DFT results

Nb6RhGa in #200 / r2SCAN / volume-normalised absorption cross-section of a small spherical particle in water over 400–700 nm: 11 μm²/μm³ / volume-normalised absorption cross-section of a small spherical particle in water over 700–1350 nm: 2.5 μm²/μm³
Na3P4 in R-3c / r2SCAN shifted to the HSE06 gap / calculated offset of the absorption onset above the band gap: 0.23 eV / direct absorption onset at α = 10 μm⁻¹: 2.69 eV / linear absorption coefficient (direct transitions, 589 nm): 0.00 per μm / theoretical maximum power conversion efficiency of a 0.5 μm thick solar cell from direct absorption: 13.8 %
GdSi3N5 in P212121 / r2SCAN / energy above the convex hull: 24 meV/atom / cohesive energy per atom: 6.09 eV atom⁻¹ / calculated density: 5.03 g/cm³
RhPdZnGa in #216 / r2SCAN / imaginary part of the interband dielectric function at 3 eV: 8.9 / imaginary part of the interband dielectric function at 5 eV: 5.2
MgNi2WO6 in #146 / HSE06 / calculated minimum direct energy gap: 3.83 eV / calculated Eg^SOC: 3.70 eV
C24H24MnN2O8 in #2 / r2SCAN+rVV10 shifted to the HSE06 gap / n(589 nm) at 7° from the b axis: 1.53 / n (λ = 589 nm, E at 22° to a): 1.88 / principal index of refraction at λ = 589 nm with vibration direction 22° from c: 2.11
V7Al in R-3m / r2SCAN / formation energy from the elements: -0.08 eV atom⁻¹
Ra2MnSi2O7 in #113 / r2SCAN+U / largest spin magnetic moment in an atom-centered sphere: 4.10 μ_B / mean spin splitting ⟨ΔEs⟩ of the filled bands (topmost 1 eV): 0.001 eV / mean spin splitting ⟨ΔEs⟩ of the empty bands (lowest 1 eV): 0.00 eV / energy of the lowest competing magnetic order relative to the lowest altermagnetic order: 0.1 meV per magnetic atom
2H-LiNbS2 / r2SCAN / Li-site Vzz: -0.049 ×10²¹ V/m² / ηQ(Li): 0.00 / absolute value of eQV_zz/h at the lithium nucleus: 0.047 MHz / highest zero-field quadrupole resonance frequency of the Li nuclei: 0.024 MHz / Nb-site Vzz: -3.13 ×10²¹ V/m² / ηQ(Nb): 0.00
AgAu4Bi in #191 / r2SCAN / optical dielectric constant (real part, 633 nm): -8.2 / imaginary dielectric function ε2(633 nm): 12
WRh3 in #194 / r2SCAN / volume-normalised absorption cross-section of a small spherical particle in water over 400–700 nm: 5.2 μm²/μm³ / volume-normalised absorption cross-section of a small spherical particle in water over 700–1350 nm: 2.6 μm²/μm³
Cu2(NO3)4·5H2O in #15 / r2SCAN+U+rVV10 / mean Cu Bader volume: 9.7 Å^3 / mean N Bader volume: 5.4 Å^3 / mean H Bader volume: 1.7 Å^3 / mean O Bader volume: 14.3 Å^3
BaSrSeS in #160 / r2SCAN+rVV10 shifted to the HSE06 gap / direct absorption onset at α = 1 μm⁻¹: 3.38 eV / calculated offset of the absorption onset above the band gap: 0.40 eV / direct absorption onset at α = 10 μm⁻¹: 3.56 eV / linear absorption coefficient (direct transitions, 589 nm): 0.00 per μm / theoretical maximum power conversion efficiency of a 0.5 μm thick solar cell from direct absorption: 1.6 %
Ba2Pd5Ga4 in Fmmm / r2SCAN / ρλ product along the least favorable axis: 33.0 ×10⁻¹⁶ Ω m²
LaYSc in #156 / r2SCAN / formation energy from the elements: 0.09 eV atom⁻¹
SrFeOS in P21/m / r2SCAN / rate of change of the band gap with pressure: 13.0 meV/GPa / calculated bandgap volume deformation potential αV: -0.93 eV / calculated slope of the minimum direct gap vs. ln(V/V0): -0.81 eV / logarithmic volume derivative of the magnetic moment: 0.07 / incompressibility K: 71.7 GPa
ZrNi8Zn3 in #156 / r2SCAN / ρλ product along the least favorable axis: 16.2 ×10⁻¹⁶ Ω m² / transport spin polarization Pt: 23 %
Ca4NiSn8 in #25 / r2SCAN / imaginary part of the interband dielectric function at 0.5 eV: 106 / imaginary part of the interband dielectric function at 0.75 eV: 75 / imaginary part of the interband dielectric function at 1 eV: 50 / imaginary part of the interband dielectric function at 1.25 eV: 38 / imaginary part of the interband dielectric function at 1.5 eV: 23 / imaginary part of the interband dielectric function at 2 eV: 12
BaAu2GeSe4 in #23 / r2SCAN+rVV10 / conduction-band density-of-states effective mass: 0.46 m0 / effective conduction band density of states (300 K): 7.9e+18 per cm³ / energy separation between the two lowest conduction bands: 1.56 eV / hole mass: 0.45 m0 / effective hole mass for density of states calculations: 0.60 m0 / valence band effective density of states Nv at 300 K: 1.2e+19 per cm³
La2PtAu2 in #12 / r2SCAN / N(EF): 0.54 per eV per atom
HoAgS2 in #96 / r2SCAN / average Bader charge of Ag: 0.40 e / average Bader charge of Ho: 1.99 e / average Bader charge of S: -1.20 e
ScV6Sn6 in #191 / r2SCAN / closest V–V contact distance: 2.72 angstrom / shortest V–Sn bond length: 2.77 angstrom / shortest Sc–Sn bond length: 2.94 angstrom
PdSnSe in #198 / r2SCAN / volume-normalised absorption cross-section of a small spherical particle in water over 400–700 nm: 12 μm²/μm³ / volume-normalised absorption cross-section of a small spherical particle in water over 700–1350 nm: 3.9 μm²/μm³
V6WCo in #200 / r2SCAN / V 3d contribution to N(EF) in states per eV per V atom: 1.08 / W 5d contribution to N(EF) in states per eV per W atom: 0.70 / Co 3d contribution to N(EF) in states per eV per Co atom: 0.77
PdAu6Zn8 in R-3 / r2SCAN / reflectance at 450 nm: 65 % / reflectance at 550 nm: 73 % / reflectance at 633 nm: 78 % / reflectance at 650 nm: 78 %
Cs2AgAl3F12 in R-3m / r2SCAN / in-plane electron effective mass m*ab: 0.65 m0 / electron effective mass along c: 0.69 m0
CrRh4ZnGa2 in #123 / r2SCAN / bulk modulus B: 208 GPa
Hg2MnTi2S6 in #12 / r2SCAN+rVV10 / volume: 22.8 Å^3/atom
TiW3 in #123 / r2SCAN / average Bader charge of Ti: 1.22 e / average Bader charge of W: -0.41 e
MgZn2Br6 in #15 / r2SCAN+rVV10 / energy separation ΔE to the next valence band: 0.00 eV
PbRe2O8 in P31m / HSE06 / calculated bandgap energy: 5.05 eV
V6FeGa in Amm2 / r2SCAN / magnetisation μ0M: 0.011 T / P(EF): 16 %